Calculated properties

[r2SCAN meta-GGA] Si3Ge (P-4m2) doped with bismuth to 3.8×10²⁰ cm⁻³ (3.12% of the germanium sites), ordered alloy, neutral dopants in a periodic supercell, undoped r2SCAN lattice parameters, without SOC (remark: the same calculation in HSE06 missed its lab check; the sampled k-points may miss some valleys): m*_e,opt = 0.417 m₀, Drude plasma frequency = 1.12 eV